Computed values

Compound, Space group, System, Method, Result, measured
tetragonal Mg₂ZnAs₂, No. 142, temperature: 300, "Boltzmann equation in PET-MAD, on a structure that the potential relaxed and DFT didn't", "wave-like tunneling fraction of κL at 300 K from the Boltzmann transport equation with a machine learning potential 34.82 %; Γ_4ph/Γ_total of heat-carrying modes (300 K, BTE, ML potential) 10.6 %; phonon mean free path at which the normalized cumulative κL reaches 0.5 (BTE with an MLFF, T = 300 K) 34.9 nm; lattice thermal conductivity along the a axis at 300 K from the Boltzmann transport equation with a machine learning interatomic potential 1.11 W m-1 K-1; BTE-calculated LTC along the b axis at 300 K using a machine-learning force field (MLFF) 1.11 W m-1 K-1; κL along c at 300 K (MLIP-BTE) 0.71 W m-1 K-1", -
cubic Y₃InO, No. 221, temperature: 300, "self-consistent phonons (a learned potential corrected by r2SCAN, on DFT's structure as the potential relaxed it when warm)", "static ω_min in the supercell (SCPH, r2SCAN-corrected ML potential, T = 300 K) 50 cm^-1; lowest cell-doubling ω_static (SCPH, 300 K, r2SCAN-corrected MLP) 54 cm^-1; static frequency of the lowest Γ-point optical phonon at 300 K from SCPH with an r2SCAN-corrected potential 112 cm^-1; anharmonicity score σ^A with quantum zero-point fluctuations at 300 K from SCPH using an r2SCAN-corrected machine-learned potential 0.17; volume at 300 K from SCPH with an r2SCAN-corrected machine-learned potential 22.01 Å3/atom; vibrational free energy at 300 K from SCPH with an r2SCAN-corrected potential -23.3 meV atom⁻¹", -
monoclinic K₂AuAsS₄, No. 11, -, "HSE06 with spin-orbit coupling where it matters, averaged at 300 K, over all directions", average effective mass of holes with the HSE06 hybrid functional 1.08 m_0, -
(001)-oriented orthorhombic Sr₃Pd₂O₅ surface, No. 71, -, r2SCAN+rVV10, workfunction 2.84 eV, -
alpha-AlF3, R-3c, temperature: 300, r2SCAN, "largest eigenvalue of κ_lat (r2SCAN, phonon BTE, T = 300 K) 25.55 W m-1 K-1; κL (avg., isotopically pure, 300 K, r2SCAN-BTE) 20.67 W m-1 K-1; relative weight of four-phonon processes in the scattering of heat-conducting phonons at 300 K (r2SCAN Boltzmann transport) 7.0 %; phonon mean free path at 50% cumulative lattice thermal conductivity at 300 K (BTE, r2SCAN) 12.6 nm; lattice thermal conductivity κa at 300 K from r2SCAN BTE calculations 18.24 W m-1 K-1; κ_lat,b (300 K, BTE, r2SCAN) 18.24 W m-1 K-1", "AlF3 (phase not stated): thermal conductivity = 0.31 W/(m K) (cross-plane, 0.194-0.544 um film on sapphire)"
trigonal Al₂HfS₄, No. 156, -, r2SCAN+rVV10, formation energy from the elements -1.35 eV per atom, -
monoclinic ZrIBr, No. 8, "temperature: 900, bands: hse06, doping: 19", "Boltzmann transport in two models of scattering (r2SCAN's bands fitted to HSE06's, with spin-orbit coupling)", two-signed S(900 K) 219 μV K⁻¹, -
trigonal ordered K₀.₅Na₀.₅NbSe₂, No. 164, "start: r²SCAN, carriers: electrons", "G0W0@r2SCAN, with spin-orbit coupling where it matters, at 300 K", G0W0 electron density-of-states effective mass 2.60 m_0, -
hexagonal NaPd₃Cd₄Tl, No. 191, element: Na, "a learned potential, harmonic, on a structure that the potential relaxed and DFT didn't", "lowest zone-center optical phonon frequency (MLIP, imaginary shown as negative) 33 cm^-1; ML-potential frequency of the top Gamma-point phonon excluding the LO shift 237 cm^-1; phonon ω_min over cell-doubling q (ML potential, < 0 if imaginary) 8 cm^-1; largest imaginary phonon frequency from a machine-learning potential (given as negative, 0 if none) 0 cm^-1; maximum phonon frequency (machine-learning potential) 237 cm^-1; average vibrational frequency calculated with a machine-learned force field 106 cm^-1", -
WSe2, P-6m2, (0001) surface, r2SCAN+rVV10, γ_surf 0.19 J/m2, -
Re8B, P-3m1, no spin, r2SCAN, volume 13.8 Å3/atom, -
tetragonal LiGaSi₂As₄, No. 82, -, r2SCANh, εs 11.5, -